Simulation summary

HISS gives ordered GeS0.5Te0.5 in #26 a calculated smallest direct gap of 1.255 eV and a hole mass (harmonic mean over directions) of 0.566 m_e.

BLYP gives a (100)-oriented CaGaRh2Si surface in #129 (slab thickness = 8.2 Å) a work function of 3.60 eV.

PBEsol predicts that InNi10Sn5 in #71 has a formation energy of -0.16 eV/atom.

rVV10 predicts that molybdenum-site bismuth (Bi_Mo) (site 2 of 2) in Mo2Se8VW in #156 (substituted fraction x = 1/6) has a density of states within about 0.4 eV of the Fermi level of 0.275 states/eV per atom, a spin polarisation near the Fermi level of -16.26 %, a net spin moment of the cell of 2.762 μB and a largest spin moment on one atom of 0.941 μB.